Within transition-state theory on HSE06-D3(BJ)//r2SCAN+rVV10, the reaction O-H* + Ru(tmm)(CO)3 → O-Ru(CO)3(tmm·H)* (Ru(tmm)(CO)3 = tricarbonyl(trimethylenemethane)ruthenium) at a full inhibitor layer of benzoic acid (bound by PhCOOH + OH* → C7H5O2* + H2O; 0.7 per nm²) on methyl-terminated amorphous SiO2 with residual OH (2.8 Si-CH3 and 1.4 OH per nm²), a model of SiOCH (1.45 nm² periodic slab, gas held at 10 Pa) (remark: not checked against measurements; one patch of a glass that a learned potential made; the slab may have a lower form; with estimated vibrations) is found to have a log10 k_fwd (k_fwd in s⁻¹, adsorbed reactant) at 250 °C of -6.1.

Within transition-state theory on rev-vdW-DF2//r2SCAN+rVV10, the reaction SiH2Cl2 → SiH2Cl* + Cl* on amorphous Al2O3 surface bearing 7.2 OH groups per nm² (1.11 nm² periodic slab, gas held at 10 Pa) (remark: this method missed its lab check on sticking probabilities; includes a surface proton's move; one patch of a glass that a learned potential made; other bonds change too; the slab has a lower form; with estimated vibrations) is found to have a log10 k_fwd (k_fwd in s⁻¹, adsorbed reactant) at 250 °C of 7.8.

The reaction HfCp(NMe2)3 → Hf(C5H5)(NMe2)2* + NMe2* (HfCp(NMe2)3 = (cyclopentadienyl)tris(dimethylamido)hafnium) at a full inhibitor layer of butylphosphonic acid (bound by BuPO3H2 → PC4H10O3* + ½ H2; 5.7 per nm²), less one molecule per cell, on bare Ru(0001) surface (1.57 nm² periodic slab, gas held at 10 Pa) was studied in transition-state theory on rev-vdW-DF2//r2SCAN+rVV10 (remark: not checked against measurements; a surface atom is drawn up, over an unknown barrier; from a constrained structure, not a true saddle; its electronic state is in doubt; the reference layer relaxed to a lower form; with estimated vibrations), where its log10 k_fwd (k_fwd in s⁻¹, adsorbed reactant) at 250 °C equals -67.2.

Within transition-state theory on rev-vdW-DF2//r2SCAN+rVV10, the reaction [C6H4N3]* + Ru(EtCp)2 → EtCp* + [C6H4N3]Ru(EtCp) (Ru(EtCp)2 = bis(ethylcyclopentadienyl)ruthenium) at a full inhibitor layer of benzotriazole (bound by benzotriazole + NH2* → C6H4N3* + NH3; 3.4 per nm²) on a-Si3N4 with 4.3 NH2/nm² and 4.3 NH/nm² (1.16 nm² periodic slab, gas held at 10 Pa) (remark: not checked against measurements; from a constrained structure, not a true saddle; its edge-sharing tetrahedra may be unusually reactive; one patch of a glass that a learned potential made; the slab has a lower form; with estimated vibrations) is found to have a log10 k_fwd (k_fwd in s⁻¹, adsorbed reactant) at 250 °C of -68.5.

Within transition-state theory on HSE06-D3(BJ)//r2SCAN+rVV10, the reaction Mo(MeCp)(CO)2(NO) → Mo(MeCp)(CO)(NO)* + CO (Mo(MeCp)(CO)2(NO) = dicarbonyl(methylcyclopentadienyl)(nitrosyl)molybdenum) on Cu2O(100) surface bearing 5.6 bridging OH groups per nm², representing the native oxide of copper (1.43 nm² periodic slab, gas held at 10 Pa) (remark: r2SCAN+rVV10 missed its lab check on sticking probabilities; with estimated vibrations) is found to have a log10 k_fwd (k_fwd in s⁻¹, adsorbed reactant) at 250 °C of -4.1.

Within transition-state theory on rev-vdW-DF2//r2SCAN+rVV10, the reaction [S]* + Ru(EtCp)2 → EtCp* + [S]Ru(EtCp)* (Ru(EtCp)2 = bis(ethylcyclopentadienyl)ruthenium) at a full inhibitor layer of butanethiol (bound by BuSH → C4H9* + S* + ½ H2; 2.7 per nm²) on bare W(110) (1.48 nm² cell, gas at 10 Pa) (remark: not checked against measurements; an unconfirmed saddle; with estimated vibrations) is found to have a log10 k_fwd (k_fwd in s⁻¹, adsorbed reactant) at 250 °C of -14.6.

The reaction AcOH → OAc* + H* (by O-H scission; AcOH = acetic acid) on amorphous Ta2O5 surface bearing 4.7 OH groups per nm² (1.27 nm² periodic slab, gas held at 10 Pa) was studied in transition-state theory on ωB97M-V//r2SCAN+rVV10 (remark: r2SCAN+rVV10 missed its lab check on sticking probabilities; one patch of a glass that a learned potential made; the slab has a lower form; with estimated vibrations), where its log10 k_fwd (k_fwd in s⁻¹, adsorbed reactant) at 250 °C equals 8.4.

The reaction RuCp2 → C10H9Ru* + H* (by C-H scission, with the H going to the surface's N; RuCp2 = bis(cyclopentadienyl)ruthenium) at a full inhibitor layer of 3-hexyne (bound by hexyne → C6H9* + ½ H2; 2.8 per nm²), less one molecule per cell, on clean TiN (100) facet (1.78 nm² periodic slab, gas held at 10 Pa) was studied in transition-state theory on optB88-vdW//r2SCAN+rVV10 (remark: not checked against measurements; with estimated vibrations), where its log10 k_fwd (k_fwd in s⁻¹, adsorbed reactant) at 250 °C equals -0.1.

The reaction OH* + BuSH → SBu* + H2O (BuSH = butanethiol) on amorphous Si2N2O with surface coverages of 1.7 nm⁻² for NH2, 3.4 nm⁻² for OH and 3.4 nm⁻² for NH (1.18 nm² periodic slab, gas held at 10 Pa) was studied in transition-state theory on rev-vdW-DF2//r2SCAN+rVV10 (remark: this method missed its lab check on sticking probabilities; its edge-sharing tetrahedra may be unusually reactive; one patch of a glass that a learned potential made; the slab has a lower form; with estimated vibrations), where its log10 k_fwd (k_fwd in s⁻¹, adsorbed reactant) at 250 °C equals -3.3.

The reaction O-H* + Mo(C6H6)2 → O-Mo(C6H6)(C6H6·H)* on amorphous HfO2 surface bearing 6.7 OH groups per nm² (1.19 nm² periodic slab, gas held at 10 Pa) was studied in transition-state theory on optB88-vdW//r2SCAN+rVV10 (remark: r2SCAN+rVV10 missed its lab check on sticking probabilities; a lower path may exist; one patch of a glass that a learned potential made; with estimated vibrations), where its log10 k_fwd (k_fwd in s⁻¹, adsorbed reactant) at 250 °C equals -2.5.

Within transition-state theory on rev-vdW-DF2//r2SCAN+rVV10, the reaction [C6H5N]H* + RuO4 → [C6H5N]ORuO2(OH)* at a full inhibitor layer of aniline (bound by aniline → C6H6N* + ½ H2; 5.4 per nm²), less one molecule per cell, on bare Cu(111) (1.48 nm² cell, gas at 10 Pa) (remark: not checked against measurements; the adsorbed precursor is ionized, so this holds only at about one per cell; with estimated vibrations) is found to have a log10 k_fwd (k_fwd in s⁻¹, adsorbed reactant) at 250 °C of 4.4.

Within transition-state theory on optB88-vdW//r2SCAN+rVV10, the reaction HfCpCl3 → Hf(C5H5)Cl2* + Cl* (HfCpCl3 = trichloro(cyclopentadienyl)hafnium) on amorphous WO3 with 4.1 OH per nm² (a model of tungsten's native oxide) (1.46 nm² cell, gas at 10 Pa) (remark: r2SCAN+rVV10 missed its lab check on sticking probabilities; one patch of a glass that a learned potential made; with estimated vibrations) is found to have a log10 k_fwd (k_fwd in s⁻¹, adsorbed reactant) at 250 °C of 0.7.